We ran HSE06 on r²SCAN geometries on an O atom (bonded to 1 Ga and 3 Zn; 3.95 Å from the defect) at interstitial H (charge +1; as a hydroxyl; nearest metals Zn at 2.4 Å, Zn at 2.5 Å, Zn at 2.7 Å, Ga at 2.9 Å and In at 2.9 Å) in amorphous mixed oxide of indium, gallium and zinc in the atomic proportions 1:3:6 (remark: such values missed their lab check; a learned potential made the glass) and found that its C_Q (e²qQ/h) of ¹⁷O is 3.41 MHz.

We ran r²SCAN+rVV10 on the reaction [C4H10O3P]H* + Hf(NMe2)4 → [C4H10O3P]Hf(NMe2)3* + HNMe2 (Hf(NMe2)4 = tetrakis(dimethylamido)hafnium) at a full inhibitor layer of butylphosphonic acid (bound by BuPO3H2 + OH* → PC4H10O3* + H2O; 3.3 per nm²) on amorphous HfO2 film surface with an areal OH density of 6.7/nm² (supercell area of 1.19 nm²) (remark: not checked against measurements; one patch of a glass that a learned potential made) and found that its ΔE, separated reactants → adsorbed products is -1.36 eV.

We ran RPBE//rev-vdW-DF2 on the reaction Co(tmeda)Cl2* → CoCl2* + tmeda* on Co/Si-terminated CoSi(100) (tmeda: tetramethylethylenediamine) (remark: no saddle, and the path may rise further; the top lies below the separated reactants or products) and found that its barrier along the proposed path, relative to the adsorbed reactant is -0.05 eV and its apparent activation energy along the proposed path, relative to the reactant in the gas phase is -1.20 eV.

We ran ωB97M-V/C-PCM//B3LYP-D4 with no outer waters on the aqueous equilibrium [MoO2(OH)2(H2O)] + C2H2O4 ⇌ [MoO2(C2O4)(H2O)2] + H2O (ligand, in any protonation state: oxalate) (remark: not checked against measurements, and ωB97M-V/SMD's mean absolute error on binding constants is 8.1 log units) and found that its log10(Keq) at T = 25 °C is 0.1.

When BH2OC(CH3)(CHC(CH3)(O))(a) → BHOC(CH3)(CHC(CH3)(O))(a) + H(a) on copper(111) is calculated with harmonic transition-state theory on r²SCAN+rVV10//rev-vdW-DF2 (remark: the same calculation in rev-vdW-DF2 missed its lab check on barriers), the log10 k_fwd (s⁻¹) at 200 °C is 7.9, the log10 k_fwd (s⁻¹) at 300 °C is 8.9, the log10 k_fwd (s⁻¹) at 400 °C is 9.5, the log10(k_rev/s⁻¹) at 300 °C, per site at unit coverages is 9.9 and the base-10 logarithm of the reactive sticking coefficient at 300 °C is -2.9.

When the reaction GaCl3(g) + H* → GaCl2* + HCl(g) (exchange with a surface group; the molecule's Cl atom bonds to the surface group's H atom, and the rest of the molecule stays on the surface) at a surface Ga atom on H-terminated GaN(0001) (θ_H = 0.75 ML, cell area 1.05 nm²) is calculated with RPBE//r²SCAN+rVV10 (remark: not checked against measurements), the ΔE_ads before reaction (negative if bound) is -0.52 eV, the reaction energy from separated reactants to separated products is -0.26 eV, the pre-desorption reaction energy, from separated reactants to adsorbed products is -0.13 eV and the desorption energy of the gaseous product is -0.14 eV.

We ran harmonic transition-state theory on r²SCAN+rVV10//rev-vdW-DF2 on the reaction MoH2Cp2* → MoH2(Cp)* + (Cp)* on Mo(110) precovered with 11.4 H per nm² (1.75 nm² cell) (remark: the same calculation in rev-vdW-DF2 missed its lab check on clean surfaces' barriers; may be too fast, as any rise to the separated fragments isn't counted) and found that its log10(reaction probability per collision from the gas) at 300 °C, site blocking by the layer ignored is 0.0.

When the gas-phase dissociation IrCp(NH3)⁻ (rearranged) → IrCp⁻ + NH3 is calculated with ωB97M-V//ωB97X-D3(BJ) (remark: not checked against measurements), the energy of dissociation at 0 K is 0.65 eV.